{"compound": "rhombohedral FeAl3O6", "space_group": "No. 146", "system": "substrate: sapphire(0001)", "method": "r2SCAN+U", "misfit strain for the best simple match to sapphire(0001) [%]": 1.8, "film strain on (0001) sapphire for the best lattice match with symmetry preserved [%]": 1.8, "epitaxial strain on sapphire(0001) (best simple lattice match that preserves symmetry) [%]": 1.8, "smallest supercell area matching sapphire(0001) to within 2% [Å²]": 20, "strain energy on sapphire(0001) [meV per atom]": 9.7}